Calculated properties

crystal; symmetry; system; lab value; method; result
Gd-Co-Zn-Ga compound GdCoZnGa₃; Cmcm; -; -; r²SCAN+rVV10; "crystallographic density Dx 8.23 g/cm3; formation energy with respect to competing phases 45 meV atom⁻¹; cohesive energy (E_coh) 3.78 eV atom⁻¹; DOS(EF) 0.40 per eV per atom"
Hg2GeSe4; I-4; -; density = 7.231 g/cm³ (low-temperature tetragonal, calculated from lattice parameters, X-ray); r²SCAN+rVV10; "crystallographic density Dx 7.10 g/cm3; formation energy with respect to competing phases -13 meV atom⁻¹; cohesive energy (E_coh) 2.62 eV atom⁻¹"
InBi₂O₂F₅; Cm; -; -; r²SCAN+rVV10; "crystallographic density Dx 7.91 g/cm3; formation energy with respect to competing phases 53 meV atom⁻¹; cohesive energy (E_coh) 4.12 eV atom⁻¹"
ScNb₃O₆ (scandium niobium oxide); P6₃22; -; -; PBE; "crystallographic density Dx 5.77 g/cm3; formation energy with respect to competing phases -49 meV atom⁻¹; cohesive energy (E_coh) 7.08 eV atom⁻¹"
CaAcF₅ (calcium actinium fluoride); I4₁md; -; -; r2SCAN; "crystallographic density Dx 6.25 g/cm3; cohesive energy (E_coh) 5.77 eV atom⁻¹"
CuK₂IO₆; P3̄m1; -; -; r2SCAN; "crystallographic density Dx 3.91 g/cm3; cohesive energy (E_coh) 3.30 eV atom⁻¹"
W-Ni-Ir-Ga compound WNi₂Ir₄Ga; P4/mmm; -; -; r2SCAN; "crystallographic density Dx 17.62 g/cm3; formation energy with respect to competing phases 37 meV atom⁻¹; cohesive energy (E_coh) 6.35 eV atom⁻¹; DOS(EF) 0.69 per eV per atom"
Ag3VO4; P1; no spin; -; r2SCAN; "crystallographic density Dx 6.03 g/cm3; cohesive energy (E_coh) 4.29 eV atom⁻¹"